First-principles data

## WMnAl2O8 (Cmmm, no. 65), substitutional cadmium impurity at the aluminum site, 1 in 4
PBEsol+DMFT results
largest long-lived d-shell local moment in the paramagnetic state: 2.963 μ_B
largest instantaneous d-shell magnetic moment: 3.175 μ_B

## BiSnInMg (P4mm, no. 99)
PBEsol results
remark: doubtful
mean magnitude of the group velocity on the Fermi surface: 8.671 10⁵ m/s

## Ta2Ru (I4/mmm)
WC results
DOS within ~0.2 eV of EF: 0.893 states/eV per atom
mean magnitude of the group velocity on the Fermi surface: 3.827 10⁵ m/s

## Bi4AlScBa3 (Cm, no. 8)
r²SCAN results
density ρ: 6.358 g/cm³
average nearest-neighbor distance: 3.023 Å
lattice parameter along the a axis: 16.00 Å
length of lattice vector b: 4.787 Å
c: 10.71 Å
lattice parameter β (conventional cell): 122.8 °

## AgCd2GaSe4 (Cm), neutral Se vacancy (next to 1 Ag and 3 Cd), 32-atom cell, from the pure elements
PBEsol results
E_form: 1.78 eV

## åkermanite-type CuSr2Si2O7
r²SCAN results
highest spin moment of any atom: 0.708 μ_B

## InBi3Se6 (P2_1/m, no. 11)
PBEsol results
formation enthalpy: -0.32 eV/atom

## PbGa2Br6 (R3, no. 146), neutral vacant bromine site (site 2 of 2), 36-atom cell
r²SCAN+rVV10 results
total spin magnetic moment of the cell: 1 μ_B
highest spin moment of any atom: 0.203 μ_B

## ZrMgSb (P4/nmm, no. 129)
SevenNet-0 (machine-learned potential) results
incompressibility: 50 GPa

## Sn2InPd2RhY3(110) (Amm2, no. 38), 5.3 Å film
r²SCAN results
calculated bandgap: 0.00 eV

## PdPtGe2 (Pmn2_1, no. 31)
PET-OMAD-S (machine-learned potential) results
Debye characteristic temperature from elastic data: 284.0 K

## La2CaTe3 (P-3m1, no. 164), neutral antisite lanthanum on the calcium sublattice, 24-atom cell, from the pure elements
r²SCAN+SOC results
E_form: 0.20 eV

## hexagonal Laves phase ReBe2(10-10), 11.3 Å film
PET-OMat-S (machine-learned potential) results
E_surf: 3.54 J m-2

## Ag3SbS2Se2 (C2, no. 5), substitutional tellurium impurity at the sulfur site, 1 in 8
PBEsol results
energy of substitution: 0.36 eV

## BiNiZr (Cmcm, no. 63)
r²SCAN+D3(BJ) results
formation enthalpy: -0.42 eV/atom

## Hf3S3Se2Te, neutral vacant sulfur site in a sheet, 36-atom cell
AM05 results
electron work function: 4.66 eV

## VNbO4 (I41/a), (001) surface, 10.1 Å film
HSE06 results
total magnetic moment per atom: 0.33 μB per atom

## Al3PAsSb (P1)
HSE06 results
calculated largest eigenvalue gap in the neighborhood of the Fermi level: 1.306 eV
calculated occupied-unoccupied gap: 1.306 eV

## Pd2BaP4(100) (I4/mmm, no. 139), 13.6 Å film
HSE06 results
electron work function: 4.28 eV

## AlSrSi2 (P-3m1, no. 164)
r²SCAN results
DOS within ~0.4 eV of EF: 0.170 states/eV per atom

## Ba2HgSbBi (Cmc2_1, no. 36)
PBEsol results
lowest q = 0 optical phonon frequency ν_opt (minus sign if imaginary): 31.48 cm^-1

## GaIn2As2Sb (P-3m1, no. 164)
HSE06 results
calculated bandgap: 0.00 eV

## CoPt2Cu4 (P1)
PBEsol+DMFT results
largest long-lived d-shell local moment in the paramagnetic state: 1.434 μ_B
largest instantaneous d-shell magnetic moment: 1.785 μ_B
quasiparticle mass enhancement factor m*/mb: 3.108

## CsRb3F8 (Immm)
PET-MAD-S 1.6 (machine-learned potential) results
formation enthalpy: -1.85 eV/atom